r2SCAN on HSE06 geometries run on sinoite (Si2N2O), O antisite on the N site next to a vacancy on the Si sublattice, charge -2, spin 1/2, about C1 symmetry, nucleus: N with 2 Si at 1.63 to 1.64 Å, 2.93 Å from the atom with the most spin (remark: in a test radical the isotropic part was over 25% off the all-electron value) finished: ¹⁴N Fermi contact hyperfine constant = 22.5 MHz, ¹⁴N anisotropic hyperfine constant b (A∥ = a + 2b) = 3.30 MHz
r2SCAN+rVV10 run on monoclinic HfO2, space group P21/c, with Ce substituted on 6.25% of the cation sublattice, film constrained in plane to the (111) net of the polar phase, biaxially strained by +3%, own lowest-energy orientation, alloy modeled by one Hf30Ce2O64 SQS (remark: not checked against measurements) finished: direction-averaged clamped-strain static permittivity = 19.7, static permittivity normal to the film at fixed strain, with its long axis at about 55° to the film's normal, its twofold axis at about 55° to the film's normal and the normal within its obtuse angle = 20.0, mean optical dielectric constant = 4.84, minimum principal value of the static relative permittivity tensor at fixed strain = 16.4, middle eigenvalue of the static dielectric tensor at fixed strain = 20.4, largest principal static dielectric constant at fixed strain = 22.1
r2SCAN run on monoclinic HfO2 (P2_1/c), C substituting for O next to Si substituting for Hf, net charge +2, at the O lattice position having 3 Hf atoms 2.04 to 2.14 Å away (remark: such values missed their lab check, which had only other elements; the frozen core may make Hf's shifts 10 to 20% too large) finished: Hf 4f binding energy shift relative to defect-free bulk in the initial-state approximation (single atom 2.7 Å from the defect centre) = 0.23 eV, Hf 4f binding energy shift relative to defect-free bulk in the initial-state approximation (single atom 3.4 Å from the defect centre) = 0.62 eV
ωB97M-V//r2SCAN+rVV10 run on amorphous SiO2 with 4.1 OH per nm², carrying the product of O-H* + MoOF4 → O-MoOF3* + HF, reaction MoOF3* + H2 → MoHOF2* + HF, 1.45 nm² cell (remark: not checked against measurements; one patch of a glass that a learned potential made; the slab has a lower form) finished: activation energy from the adsorbed state = 1.84 eV, TS energy relative to separated reactants = 1.73 eV, ΔE, separated reactants → adsorbed products = 0.99 eV, E(separated products) − E(separated reactants) = 1.11 eV, byproduct desorption energy, E_des = 0.12 eV
PBEsol run on phosphorus at the coincidence-lattice interface between the (001) faces of Mo and TiN, Γ = 1/0.79 atoms/nm², 8:9 interface supercell, twisted by 45°, TiN lattice strained -0.7% and -0.7% (remark: the same calculation in r2SCAN missed its lab check; an idealized interface, with no sites tried inside the TiN) finished: Rice-Wang change in work of separation per solute atom, solute on the Mo fracture surface (negative if embrittling) = -0.79 eV
detailed balance with unit sticking on optB88-vdW//rev-vdW-DF2 run on NO on Mo(321) (remark: the same calculation in rev-vdW-DF2 missed its lab check on binding energies; some starts fell apart, so it may be short-lived) finished: log10 k_des (s⁻¹) at 200 °C = -20.7, log10 k_des (s⁻¹) at 300 °C = -14.1, log10 k_des (s⁻¹) at 400 °C = -9.6
HSE06 on r2SCAN geometries run on P42/mnm phase of SnO2 containing 1.7×10²¹ titanium atoms per cm³ in place of 6.25% of its tin atoms, regularly spaced neutral dopants, constrained to the pristine r2SCAN cell, no SO coupling (remark: not checked against measurements) finished: number of itinerant carriers in the host bands per dopant = 0.00, calculated Eg (undoped host) = 2.827 eV, calculated occupied–unoccupied gap of the doped cell on the sampled k-grid = 2.985 eV
r2SCAN+rVV10 run on 4H-polytype SiC, (000-1) surface with bilayer steps, remaining dangling bonds terminated by H, reaction GeH4(g) → GeH3* + H* (dissociative adsorption; GeH3 goes to the C atom and H to the Si atom) at an atom of a step's edge and the lower terrace's nearest (bare Si and bare C), 2.62 nm² supercell (remark: not checked against measurements) finished: ΔE_ads before reaction (negative if bound) = -0.24 eV, reaction energy from separated reactants to product = -2.63 eV, E_rxn at the most stable site found (product vs. separated reactants) = -3.56 eV